Simulation summary

We ran transition-state theory on optB88-vdW//r2SCAN+rVV10 on Hf(NO3)4 adsorbed on a full inhibitor layer of acetic acid (bound by AcOH + NH2* → C2H3O2* + NH3; 4.3 per nm²), less one molecule per cell, on a-Si3N4 slab terminated by NH2 (4.3 nm⁻²) and NH (4.3 nm⁻²) (supercell area 1.16 nm², p_gas = 10 Pa) (remark: not checked against measurements; one patch of a glass that a learned potential made; the slab has a lower form; with estimated vibrations) and found that its log10 of the equilibrium fractional coverage by the intact molecule, ignoring reactions (250 °C) is -2.1.
When dicarbonyl(methylcyclopentadienyl)(nitrosyl)molybdenum adsorbed on a full inhibitor layer of bis(dimethylamino)dimethylsilane (bound by SiMe2(NMe2)2 → SiC4H12N* + C2H6N*; 1.3 per nm²), less one molecule per cell, on W (110), bare (supercell area 1.48 nm², p_gas = 10 Pa) is calculated with transition-state theory on rev-vdW-DF2//r2SCAN+rVV10 (remark: not checked against measurements; with estimated vibrations), the log10 of the equilibrium fractional coverage by the intact molecule, ignoring reactions (250 °C) is 0.0.
When tetrakis(dimethylamido)hafnium adsorbed on a full inhibitor layer of (dimethylamino)trimethylsilane (bound by SiMe3(NMe2) → SiC5H14N* + ½ H2; 1.9 per nm²), less one molecule per cell, on Ru (0001), bare (supercell area 1.57 nm², p_gas = 10 Pa) is calculated with transition-state theory on rev-vdW-DF2//r2SCAN+rVV10 (remark: not checked against measurements; with estimated vibrations), the log10 of the equilibrium fractional coverage by the intact molecule, ignoring reactions (250 °C) is -3.4.
We ran transition-state theory on rev-vdW-DF2//r2SCAN+rVV10 on MoO2Cl2 adsorbed on a full inhibitor layer of benzotriazole (bound by benzotriazole → C6H4N3* + ½ H2; 5.0 per nm²) on clean TiN(100) (supercell area 1.78 nm², p_gas = 10 Pa) (remark: not checked against measurements; its electronic state is in doubt; with estimated vibrations) and found that its log10 of the equilibrium fractional coverage by the intact molecule, ignoring reactions (400 °C) is -10.3.
When 3-hexyne adsorbed on model SiOCH: methylated a-SiO2, 2.8 Si-CH3 nm⁻², 1.4 OH nm⁻² (supercell area 1.45 nm², p_gas = 10 Pa) is calculated with transition-state theory on optB88-vdW//r2SCAN+rVV10 (remark: not checked against measurements; one patch of a glass that a learned potential made; the slab may have a lower form), the log10 of the equilibrium fractional coverage by the intact molecule, ignoring reactions (250 °C) is -4.2.
When (cyclopentadienyl)tris(dimethylamido)hafnium adsorbed on a full inhibitor layer of isopropanol (bound by iPrOH + OH* → C3H7O* + H2O; 5.0 per nm²), less one molecule per cell, on amorphous HfO2 with 6.7 OH per nm² (1.19 nm² cell, gas at 10 Pa) is calculated with transition-state theory on r2SCAN+rVV10 (remark: not checked against measurements; one patch of a glass that a learned potential made; with estimated vibrations), the log10 of the equilibrium fractional coverage by the intact molecule, ignoring reactions (250 °C) is -9.5.
We ran transition-state theory on HSE06-D3(BJ)//r2SCAN+rVV10 on W(CO)6 adsorbed on a full inhibitor layer of (dimethylamino)trimethylsilane (bound by SiMe3(NMe2) + H* → SiC3H9* + C2H7N; 2.7 per nm²) on amorphous Al2O3 surface with an OH density of 7.2 nm⁻² (supercell area 1.11 nm², p_gas = 10 Pa) (remark: not checked against measurements; one patch of a glass that a learned potential made; the slab has a lower form; with estimated vibrations) and found that its log10 of the equilibrium fractional coverage by the intact molecule, ignoring reactions (250 °C) is -6.5.